Computed values

Ga-Zn-O in the amorphous phase (Ga:Zn at. ratio 2:1), O atom (bonded to 2 Ga and 1 Zn; to 2 Ga and 2 Zn without the defect; 2.99 Å from the defect) at an O vacancy (charge 0; the missing O was bonded to 2 Ga and 1 Zn; nearest metals Ga at 1.4 Å, Ga at 1.6 Å, Zn at 2.4 Å, Ga at 3.1 Å and Ga at 3.3 Å) by HSE06 on r²SCAN geometries (remark: such values missed their lab check; a learned potential made the glass) -> ¹⁷O quadrupolar coupling constant C_Q 5.20 MHz
NiF₂(110), reaction Ni* + 2 F* + C2H6(g) → Ni vacancy + NiF(C2H5)(g) + HF(g) at a top Ni atom (originally bonded to 5 F), 1.20 nm² cell by HSE06-D3(BJ)//r²SCAN+rVV10 (remark: r2SCAN+rVV10 missed its lab check on which materials etch; another spin state is close in energy) -> energy of the overall reaction per atom removed 6.62 eV
Mo₃Al (Pm3̄n, cubic), bound B–vacancy pair, with the vacancy on the Al site, by RPBE on rescaled r²SCAN geometries (remark: not checked against measurements) -> log₁₀ cv for 50% B trapping at 100 °C (cv in vacancies per host atom) -55.7, log₁₀ cv for 50% B trapping at 400 °C (cv in vacancies per host atom) -31.1, log₁₀ cv for 50% B trapping at 800 °C (cv in vacancies per host atom) -19.8
elementary step cyclo[C(C(CH)(CH₃))CHCHC(CH₃)(O)CHCH]* -> cyclo[C(C(CH)(CH₃))CCHC(CH₃)(O)CHCH]* + H* on the Ru(101̄1) surface by harmonic transition-state theory on r²SCAN+rVV10//rev-vdW-DF2 (remark: the same calculation in rev-vdW-DF2 missed its lab check on barriers) -> base-10 logarithm of the forward reaction rate constant in s⁻¹ at 200 °C 10.0, base-10 logarithm of the forward reaction rate constant in s⁻¹ at 300 °C 10.5, base-10 logarithm of the forward reaction rate constant in s⁻¹ at 400 °C 10.9, log10(k_rev/s⁻¹) at 300 °C, per site at unit coverages 5.9
β-Si₃N₄, Si–Si complex (Si(N)–Si(N)), charge +1, spin 1/2, on the N site with 3 Si at a mean 1.73 Å and the N site with 3 Si at a mean 1.73 Å, about C3 symmetry, nucleus: Si with 4 Si at 2.20 to 2.43 Å, part of the defect and with the most spin by DD-PBE0 on HSE06 geometries (remark: this charge is never the stable one; the isotropic part lacks core polarization) -> ²⁹Si isotropic hyperfine coupling constant -35.2 MHz, ²⁹Si anisotropic hyperfine parameter b (with A∥ = a + 2b) -44.8 MHz
OsAl (Pm3̄m, cubic), freestanding nanowire (growth direction [111], diameter 0.57 nm), 10 atoms per repeat, as Al5Os5 by PBEsol on rescaled r²SCAN geometries (remark: this method missed its lab check on elements' work functions; partly reconstructed from the ideal cut) -> WF 4.58 eV
tetragonal rutile SnO₂, Ag incorporated on the Sn sublattice (Ag(Sn)), charge 0, spin 1/2, about C2h symmetry, nucleus: Sn with 6 O at 2.05 to 2.09 Å, 3.71 Å from the atom with the most spin, mean of 2 alike by PBEsol on HSE06 geometries -> N↑ − N↓ in the atom's Voronoi cell 0.001 electrons
zinc blende GaSb (F4̄3m, cubic), H in an interstitial position (Hᵢ), charge +1, no free-carrier scattering by PBEsol (partly with r²SCAN force constants) + T-matrix and Boltzmann transport (remark: the same calculation in r2SCAN missed its lab check on dopants that give free carriers; the defect's scattering is probably a little low; the host's gap nearly or wholly closes in this functional; rough, as an atom is too loosely held to be harmonic) -> phononic thermal conductivity at 300 K with 1 × 10¹⁷ defects per cubic centimeter 29.9 W/mK, phonon thermal conductivity at 300 K and a defect density of 1 × 10¹⁸ cm⁻³ 29.5 W/mK, κL at 300 K with 1 × 10¹⁹ defects/cm³ 26.4 W/mK, lattice heat conductivity for 1 × 10²⁰ defects per cubic centimetre at 300 K 17.7 W/mK, lattice part of the thermal conductivity at 300 K with 1 × 10²¹ defects per cm³ 8.56 W/mK
Ta interstitial in hydrogenated amorphous silicon carbonitride (a-SiCN:H, 39 at.% H), mean over cells' lowest sites by r²SCAN+rVV10 on r²SCAN geometries (remark: not checked against measurements; the glass is a bond-switching model; an electronic state is unsure) -> E(2+/3+) - E_VBM 0.05 eV
In-Ga-Zn oxide (amorphous, 10:1:1 metal atomic ratio), Zn atom (bonded to 5 O; to 4 O without the defect; 2.48 Å from the defect) at interstitial H (charge +1; as a hydroxyl; nearest metals Zn at 2.5 Å, In at 2.8 Å, In at 2.9 Å, In at 2.9 Å and In at 3.0 Å) by r2SCAN (remark: such values missed their lab check; a learned potential made the glass) -> C_Q (e²qQ/h) of ⁶⁷Zn 16.0 MHz, EFG asymmetry parameter η 0.08
atomic H adsorbed on Ni/Si-terminated NiSi(111) precovered with 1.9 (EtCp) per nm², 1.54 nm² cell by rev-vdW-DF2 (remark: this method missed its lab check on clean surfaces) -> H₂(g)-referenced formation energy -0.60 eV
amorphous In-Zn oxide (In:Zn = 1:2), O atom (bonded to 1 In and 3 Zn; 2.93 Å from the defect) at an O vacancy with one H 2.9 Å away (charge -1; as H on metal; the missing O was bonded to 1 In and 3 Zn; the metals nearest to the vacant site are Zn at 1.5 Å, Zn at 1.6 Å, Zn at 1.9 Å, In at 2.7 Å and In at 2.9 Å) by r2SCAN (remark: such values missed their lab check; a learned potential made the glass; metals trap two of the electrons, and in HSE06 such forms are almost never as stable as charge +1) -> ¹⁷O quadrupolar coupling constant C_Q 1.28 MHz, EFG asymmetry parameter η 0.29
amorphous In-Ga oxide (In:Ga = 2:1), nearest metal to an H on metal at an O vacancy holding one H (charge +1) by r²SCAN ΔSCF (remark: not checked against measurements; a learned potential made the glass; without the cell's charged background, about 0.2 eV higher per unit of positive charge; some sites aren't minima in HSE06; some sites include a lasting rearrangement of the glass) -> Ga 2p binding energy minus its mean value in the defect-free film (averaged over 14 Ga sites) 0.13 eV, Ga 2p BE shift vs. the defect-free film's Ga mean (lowest of 14 Ga sites) -0.31 eV, Ga 2p core-level binding energy shift relative to the Ga average in the defect-free film (maximum over 14 sites where the atom is Ga) 0.52 eV, average Ga 2p binding energy of the 7 sites bonded to 3 O and 1 H minus the average for Ga in the defect-free film 0.23 eV, average Ga 2p binding energy of the 6 sites bonded to 4 O and 1 H minus the average for Ga in the defect-free film 0.10 eV
ordered Hf₀.₅Zr₀.₅O₂ (Pc, monoclinic), Al–Si complex (Al(Zr)–Si(Hf)), polar orthorhombic phase, Hf and Zr in alternate (001) planes, charge 0, spin 1/2, about C1 symmetry, nucleus: Al with 6 O at 1.91 to 2.12 Å, part of the defect, 4.34 Å from the atom with the most spin by DD-PBE0 on HSE06 geometries (remark: a lower, rearranged state exists; the isotropic part lacks core polarization) -> ²⁷Al isotropic hyperfine coupling constant -0.21 MHz, b(²⁷Al) = (A∥ − A_iso)/2 0.22 MHz
MgO (Fm3̄m, cubic), Hg incorporated on the Mg sublattice (Hg(Mg)), charge -1, spin 1/2, about Oh symmetry, nucleus: Mg with 6 O at 1.93 to 2.13 Å, 4.29 Å from the atom with the most spin, mean of 6 alike by HSE06 -> ²⁵Mg NQCC -11.0 MHz, EFG asymmetry parameter η 0.00, N↑ − N↓ in the atom's Voronoi cell 0.007 electrons, local s-channel spin population (PAW-sphere projection) 0.003 electrons, p contribution to the site's PAW-sphere spin magnetisation 0.002 electrons, integrated d spin density inside the atomic PAW sphere 0.001 electrons
InP (F4̄3m, cubic), Fe substituting for In at the P core of a 90° Shockley partial, Burgers vector 1/6⟨112⟩, line along ⟨110⟩, glide plane (111), core structure: glide set, with the double-period reconstruction, one defect per 16.7 Å of line by r2SCAN -> Fe nearest-neighbour distance at the dislocation core (q = -1) 2.39 Å, Loewdin partial charge of the iron atom at the dislocation core, for overall defect charge -1 0.98 e, Hirshfeld magnetic moment of Fe at the dislocation core in charge state -1 3.37 Bohr magnetons, distance from the dislocation core center to the most stable site, q = -1 1.1 Å, Voronoi excess volume, before segregation, of its most favourable core site at charge -1 4.4 %
conversion of the ring species cyclo[C(CHCH)CHCHCHCH]* to cyclo[C(CHC)CHCHCHCH]* with release of H* onto Al/Ru-terminated RuAl(110) by harmonic transition-state theory on optB88-vdW//rev-vdW-DF2 (remark: the same calculation in rev-vdW-DF2 missed its lab check on barriers) -> base-10 logarithm of the forward reaction rate constant in s⁻¹ at 200 °C 7.1, base-10 logarithm of the forward reaction rate constant in s⁻¹ at 300 °C 8.2, base-10 logarithm of the forward reaction rate constant in s⁻¹ at 400 °C 9.0, log10(k_rev/s⁻¹) at 300 °C, per site at unit coverages 6.7
amorphous In-Ga-Zn oxide (In:Ga:Zn = 5:1:3), H atom (neighbours In at 1.85 Å (which has 4 O); nearest O at 2.59 and 2.70 Å) at an O vacancy with one H 2.3 Å away (charge 0; as H on metal; the missing O was bonded to 3 In and 1 Zn; the metals nearest to the vacant site are In at 1.9 Å, In at 2.0 Å, In at 2.7 Å, Zn at 2.7 Å and In at 3.4 Å) by r2SCAN (remark: a learned potential made the glass; the structure isn't a minimum in HSE06; this form is never the stable one in HSE06) -> l = 0 component of the spin population in the atom's PAW augmentation sphere 0.025 electrons
O_i near the a-HfO₂/a-In₂O₃ interface, 1.4 Å into the amorphous In2O3 from interface 1, bonded to 2 In + 1 O at charge +2, bonded to 4 In at charge -2 by HSE06 (remark: one site in one model; a metastable level; the glass itself may hold the carrier; not converged with the cell's size; this method missed its lab check) -> vertical transition level relative to the a-In₂O₃ valence band maximum, q = -1 → -2 2.45 eV, Franck-Condon relaxation energy in charge state -2 after the vertical transition from -1 1.31 eV, vertical transition level relative to the a-In₂O₃ valence band maximum, q = -2 → -1 0.18 eV, Franck-Condon relaxation energy in charge state -1 after the vertical transition from -2 0.97 eV, total mass-weighted displacement, -1/-2 4.6 amu^½ Å
In-Ga-Zn oxide (amorphous, 1:4:1 metal atomic ratio), O atom (bonded to 3 Ga and 1 Zn; 3.76 Å from the defect) at interstitial H (charge -1; as H on metal; nearest metals Zn at 1.8 Å, In at 1.9 Å, Ga at 2.9 Å, Zn at 2.9 Å and In at 3.1 Å) by HSE06 on r²SCAN geometries (remark: such values missed their lab check; a learned potential made the glass; usually not the lowest form at this charge) -> ¹⁷O quadrupolar coupling constant C_Q 2.53 MHz
restructured a-SiO₂ terminated by free OH after adsorption of 4.1 HF molecules per nm², 1.45 nm² cell by r²SCAN+rVV10 (remark: a rebuilt layer, which a real surface needn't reach; one patch of a glass that a learned potential made) -> ΔE_vac vs. the unmodified surface (referenced to the potential deep in the slab) -0.21 eV
shorted metal-ferroelectric-metal structure of Pca2_1 Hf₀.₅Zr₀.₅O₂(001) with O-terminated IrO₂(100) as top and bottom electrodes, 8 cation planes thick, ordered alloy, rutile IrO2 strained to fit the film, abrupt single-domain model, polarization counted from cubic fluorite, with 1/2 O removed for each outermost cation at its top interface, polarized toward the top interface by HSE06 band edges on the r²SCAN+rVV10 line-up (remark: this method missed its lab check; an electrode reconstructed; the film became distorted at an interface) -> n-type SBH (polarization away from the interface) 4.07 eV, electron Schottky barrier height with polarization pointing toward the interface 2.20 eV, p-type SBH (polarization away from the interface) 1.69 eV, hole Schottky barrier height with polarization pointing toward the interface 3.56 eV
H-terminated Si(110) (one H per surface Si) after addition of 0.8 HCl per nm², recoil ejection of Cl from the surface, kick along the outward normal to the Cl atom, which has 1 Cl-Si bond to the surface and lies 0.85 Å below the highest atom, 1.25 nm² cell at 0 K by r²SCAN molecular dynamics (remark: not checked against measurements) -> outward E_kin of Cl after escape (estimate for 5.128 eV recoil) 0.12 eV, outward E_kin of Cl after escape (estimate for 6.083 eV recoil) 1.33 eV
In-Ga-Zn oxide (amorphous, 1:3:6 metal atomic ratio), O atom (bonded to 1 Ga and 3 Zn; 3.04 Å from the defect) at interstitial H (charge -1; as H on metal; nearest metals Zn at 1.7 Å, Zn at 1.9 Å, Zn at 2.0 Å, Zn at 3.1 Å and Zn at 3.4 Å) by r2SCAN (remark: such values missed their lab check; a learned potential made the glass; usually not the lowest form at this charge; includes a lasting rearrangement of the glass; the sign means little, as η is near 1) -> ¹⁷O quadrupolar coupling constant C_Q -2.02 MHz, EFG asymmetry parameter η 0.98